Simulation summary

With optB88-vdW, we obtain for AgCuIn (I4mm) (-4.5% biaxial strain in the (100) plane) a density of states within about 0.2 eV of the Fermi level of 0.301 states/eV per atom, a mean Fermi velocity of 11.30 10⁵ m/s, an energy relative to the unstrained cell of 8.516 meV/atom and a mean in-plane stress, positive in tension of -1.373 GPa.
With r2SCAN+D3(BJ), we obtain for BiAsS3 (Pmn21, orthorhombic) a highest zone-centre vibration of the computed cell of 371.1 cm⁻¹.
With r2SCAN-L, we obtain for InGa3P2Sb2 (Pm, monoclinic) (under uniaxial strain of -1.5% in the [100] direction) a density of states within about 0.2 eV of the Fermi level of 0.032 states/eV per atom.
With r2SCAN, we obtain for Cd4SeS2Te (Cm, monoclinic) a volume of 28.6 Å³ per atom.
Calculations on InGa5N4As2 (P1) with r2SCAN (remark: without LO-TO splitting) yield a highest zone-center phonon frequency of 606 cm⁻¹.
Calculations on Rh2PtCu2Al3 (Cmm2, orthorhombic) with r2SCAN yield a formation energy of -0.61 eV per atom.
With PBEsol, we obtain for 2H delafossite YCuO2 (remark: without LO-TO splitting) a highest zone-center phonon frequency of 730 cm⁻¹.
Calculations on bcc Au with PBEsol yield a density of states within about 0.4 eV of the Fermi level of 0.279 states/eV per atom, a Drude plasma energy (mean over directions) of 9.205 eV and a resistivity times mean free path, ρλ (mean over directions) of 8.193 10⁻¹⁶ Ω m². When Au (Fm-3m) is measured, the plasma energy is 9 eV.
Calculations on Ta2Mo3 (R-3m, rhombohedral) with MS1 yield a density of states within about 0.2 eV of the Fermi level of 0.469 states/eV per atom.
Calculations on SnCdTe2 (P3m1, trigonal) with LDA yield a volume of 33.9 Å³ per atom.
Calculations on LaMg4Ge3 (P4/mmm, tetragonal) (cell parameters taken from SrMg4Ge3) with PBEsol yield a density of states within about 0.2 eV of the Fermi level of 0.329 states/eV per atom.
Calculations on Sb2S2Te (R-3m, rhombohedral) ((0001) plane strained biaxially by -1.5%) with r2SCAN+D4 yield an energy relative to the unstrained cell of 3.734 meV/atom and a mean in-plane stress, positive in tension of -1.506 GPa.
With HSE06, we obtain for Ti4MoCu3 (P4/mmm, tetragonal) a density of states within about 0.2 eV of the Fermi level of 0.593 states/eV per atom, a spin polarisation near the Fermi level of 3.90 % and a largest spin moment on one atom of 0.879 μB.
With r2SCAN, we obtain for ordered CaBr0.5Cl3.5 (P1, triclinic) a mean distance from Br to its nearest neighbour of 2.526 Å.
With r2SCAN, we obtain for SnB2O3H2 (P31m, trigonal) a hole mass (harmonic mean over directions) of 0.525 m_e.
Calculations on K3Y2LuTe6 (C2/m) with DD-r2SCANH yield a calculated band gap of 2.54 eV.
Calculations on AlB4N5 (Imm2) with r2SCAN yield a formation energy of -1.22 eV per atom.
With LDA, we obtain for CuAu-ordered CuInS2 (P-4m2) a lowest optical phonon at the zone centre (negative if imaginary) of 68.40 cm⁻¹.
With LDA, we obtain for NbPd2Pt (P4/mmm, tetragonal) a volume of 14.8 Å³ per atom.
Calculations on PbZn3Se2Te2 (Cm, monoclinic) with HSE06 yield a density of 5.735 g/cm³, a mean distance to the nearest neighbour of 2.564 Å, a lattice constant a of 15.70 Å, a lattice constant b of 4.317 Å, a lattice constant c of 8.039 Å and a β of the conventional cell of 119.8 °.
With HISS, we obtain for SrZnWO5 (C2/c, monoclinic) a volume of 13.5 Å³ per atom.
With PBEsol, we obtain for In3Al3P5Bi (P3m1, trigonal) (remark: without LO-TO splitting) a highest zone-center phonon frequency of 430 cm⁻¹.
With r2SCAN, we obtain for ordered In0.5Ga0.5As (Cm, monoclinic) ((001) plane strained biaxially by -0.75%) a volume of 25.3 Å³ per atom.
With PBEsol, we obtain for FrZnI3 (P63/mmc, hexagonal) a volume of 38.7 Å³ per atom.